formula; space group; theory; result
ZrTi2N3; P-62c; MACE-MPA-0 (machine-learned potential); "G_VRH 101.1 GPa; aggregate Young's modulus Y (VRH) 266.4 GPa; frequency of the highest optical mode at Γ in the computed cell 677.0 cm-1; mixing energy relative to TiN and ZrN in the P-62m structure 38.96 meV atom⁻¹; Poisson's ratio (Hill) 0.317; aggregate compressional wave velocity VP 8.308 km s⁻¹"
BaSrPt2Te2; Imm2; PET-MAD-S 1.6+D3(BJ) (machine-learned potential); "G_VRH 27.78 GPa; aggregate Young's modulus Y (VRH) 72.95 GPa; frequency of the highest optical mode at Γ in the computed cell 187.3 cm-1; mixing energy relative to BaPtTe and SrPtTe in the P63/mmc structure 10.24 meV atom⁻¹; Poisson's ratio (Hill) 0.313; aggregate compressional wave velocity VP 3.411 km s⁻¹"
Ag4SnSe5; I4/m; MACE-MPA-0 (machine-learned potential); "G_VRH 18.59 GPa; aggregate Young's modulus Y (VRH) 49.91 GPa; elastic stiffness c11 75.27 GPa; elastic stiffness c12 35.56 GPa; elastic stiffness c13 37.99 GPa; elastic stiffness c33 108.5 GPa"
AlCrIn2O6; R3, #146; SevenNet-l3i5 (machine-learned potential); "G_VRH 82.93 GPa; aggregate Young's modulus Y (VRH) 214.1 GPa; elastic stiffness c11 318.4 GPa; elastic stiffness c12 147.2 GPa; elastic stiffness c13 102.7 GPa; elastic stiffness c33 227.9 GPa"
Au3Mg2Ca; P4/mmm, #123; PET-OMat-S (machine-learned potential); "G_VRH 24.64 GPa; aggregate Young's modulus Y (VRH) 65.62 GPa; elastic stiffness c11 79.93 GPa; elastic stiffness c12 51.88 GPa; elastic stiffness c13 57.36 GPa; elastic stiffness c33 97.15 GPa"
Ga3InNi2Fe8; Pm, #6; PET-OMat-S (machine-learned potential); "G_VRH 58.09 GPa; aggregate Young's modulus Y (VRH) 152.7 GPa; frequency of the highest optical mode at Γ in the computed cell 277.4 cm-1; mixing energy relative to Fe4NiGa2 and Fe4NiIn2 in the R-3m structure 12.18 meV atom⁻¹; Poisson's ratio (Hill) 0.314; aggregate compressional wave velocity VP 5.055 km s⁻¹"
Hf3C2O; C2/m, #12; MACE-MPA-0 (machine-learned potential); "G_VRH 146.6 GPa; aggregate Young's modulus Y (VRH) 364.3 GPa; Poisson's ratio (Hill) 0.243; aggregate compressional wave velocity VP 5.766 km s⁻¹; transverse sound velocity vt of the polycrystalline aggregate 3.360 km s⁻¹; Debye temperature from elastic wave velocities 481.1 K"
MnMoVNb5; Amm2, #38; SevenNet-0 (machine-learned potential); "G_VRH 28.12 GPa; aggregate Young's modulus Y (VRH) 80.35 GPa; frequency of the highest optical mode at Γ in the computed cell 222.6 cm-1; mixing energy relative to Nb6MoMn and V6MoMn in the Cmmm structure 29.06 meV atom⁻¹; Poisson's ratio (Hill) 0.429; aggregate compressional wave velocity VP 5.183 km s⁻¹"
CsICl6; R-3m, #166; PET-OMat-S (machine-learned potential); "G_VRH 1.74 GPa; aggregate Young's modulus Y (VRH) 4.65 GPa; elastic stiffness c11 5.57 GPa; elastic stiffness c12 3.25 GPa; elastic stiffness c13 3.16 GPa; elastic stiffness c33 16.60 GPa"
GaAlAsSb; R3m; DFT (PBEsol); "G_VRH 32.76 GPa; aggregate Young's modulus Y (VRH) 83.06 GPa; elastic stiffness c11 107.1 GPa; elastic stiffness c12 39.25 GPa; elastic stiffness c13 31.17 GPa; elastic stiffness c33 119.6 GPa"
AlW3Mo2; Cm, #8; SevenNet-0 (machine-learned potential); "G_VRH 28.86 GPa; aggregate Young's modulus Y (VRH) 83.37 GPa; frequency of the highest optical mode at Γ in the computed cell 286.3 cm-1; mixing energy relative to Mo5Al and W5Al in the C2/m structure -16.12 meV atom⁻¹; Poisson's ratio (Hill) 0.444; aggregate compressional wave velocity VP 4.632 km s⁻¹"
Ti4NbN4; I4/m; PET-OMat-S (machine-learned potential); "G_VRH 131.9 GPa; aggregate Young's modulus Y (VRH) 334.8 GPa; elastic stiffness c11 451.9 GPa; elastic stiffness c12 142.5 GPa; elastic stiffness c13 138.9 GPa; elastic stiffness c33 436.5 GPa"
Rh4IrV; Cmmm, #65; MACE-MPA-0 (machine-learned potential); "G_VRH 149.7 GPa; aggregate Young's modulus Y (VRH) 381.2 GPa; Poisson's ratio (Hill) 0.274; aggregate compressional wave velocity VP 6.098 km s⁻¹; transverse sound velocity vt of the polycrystalline aggregate 3.404 km s⁻¹; Debye temperature from elastic wave velocities 467.8 K"
Zn5MnHf6; Immm, #71; SevenNet-0 (machine-learned potential); "G_VRH 13.15 GPa; aggregate Young's modulus Y (VRH) 38.04 GPa; frequency of the highest optical mode at Γ in the computed cell 157.4 cm-1; Poisson's ratio (Hill) 0.447; aggregate compressional wave velocity VP 3.462 km s⁻¹; transverse sound velocity vt of the polycrystalline aggregate 1.077 km s⁻¹"
CoZr2Ge2; C2/m, #12; SevenNet-l3i5 (machine-learned potential); "G_VRH 47.96 GPa; aggregate Young's modulus Y (VRH) 129.3 GPa; Poisson's ratio (Hill) 0.348"
Ni5Pd2Co; Immm, #71; PET-OMat-S (machine-learned potential); "G_VRH 53.14 GPa; aggregate Young's modulus Y (VRH) 145.4 GPa; Poisson's ratio (Hill) 0.368; aggregate compressional wave velocity VP 5.136 km s⁻¹; transverse sound velocity vt of the polycrystalline aggregate 2.346 km s⁻¹; Debye temperature from elastic wave velocities 342.4 K"
SnSr2O4; Fddd, #70; MACE-MPA-0 (machine-learned potential); "G_VRH 28.27 GPa; aggregate Young's modulus Y (VRH) 74.80 GPa; Poisson's ratio (Hill) 0.323; aggregate compressional wave velocity VP 4.803 km s⁻¹; transverse sound velocity vt of the polycrystalline aggregate 2.456 km s⁻¹; Debye temperature from elastic wave velocities 311.9 K"
KCrTe2; R-3m; MACE-MPA-0 (machine-learned potential); "G_VRH 18.19 GPa; aggregate Young's modulus Y (VRH) 45.21 GPa; Poisson's ratio (Hill) 0.243; aggregate compressional wave velocity VP 3.351 km s⁻¹; transverse sound velocity vt of the polycrystalline aggregate 1.953 km s⁻¹; Debye temperature from elastic wave velocities 207.2 K"
SnNiPd; P21/m, #11; PET-OMat-S (machine-learned potential); "G_VRH 40.16 GPa; aggregate Young's modulus Y (VRH) 108.9 GPa; Poisson's ratio (Hill) 0.356; aggregate compressional wave velocity VP 4.276 km s⁻¹; transverse sound velocity vt of the polycrystalline aggregate 2.022 km s⁻¹; Debye temperature from elastic wave velocities 268.9 K"
CuPd2Ni2; Cmcm, #63; MACE-MPA-0 (machine-learned potential); "G_VRH 60.97 GPa; aggregate Young's modulus Y (VRH) 162.7 GPa; frequency of the highest optical mode at Γ in the computed cell 222.6 cm-1; mixing energy relative to Pd4Cu and Ni4Cu in the I4/mmm structure 40.96 meV atom⁻¹; Poisson's ratio (Hill) 0.334; aggregate compressional wave velocity VP 4.939 km s⁻¹"
MnCo3; I4/mmm; MEAM (force field); "G_VRH 72.01 GPa; aggregate Young's modulus Y (VRH) 191.7 GPa; elastic stiffness c11 258.9 GPa; elastic stiffness c12 152.1 GPa; elastic stiffness c13 155.6 GPa; elastic stiffness c33 255.0 GPa"
Ga4Pd2RhBa; R-3m, #166; MACE-MPA-0 (machine-learned potential); "G_VRH 28.27 GPa; aggregate Young's modulus Y (VRH) 74.00 GPa; elastic stiffness c11 125.1 GPa; elastic stiffness c12 61.76 GPa; elastic stiffness c13 40.53 GPa; elastic stiffness c33 74.29 GPa"
Ni6Co6W2NbTa; Imm2, #44; PET-OMat-S (machine-learned potential); "G_VRH 110.1 GPa; aggregate Young's modulus Y (VRH) 286.0 GPa; frequency of the highest optical mode at Γ in the computed cell 287.3 cm-1; mixing energy relative to TaWCo3Ni3 and NbWCo3Ni3 in the Amm2 structure 0.032 meV atom⁻¹; Poisson's ratio (Hill) 0.299; aggregate compressional wave velocity VP 5.717 km s⁻¹"
AuLaAsH; P3m1, #156; DFT (PBEsol); "G_VRH 48.54 GPa; aggregate Young's modulus Y (VRH) 123.2 GPa; elastic stiffness c11 189.1 GPa; elastic stiffness c12 67.84 GPa; elastic stiffness c13 54.72 GPa; elastic stiffness c33 105.8 GPa"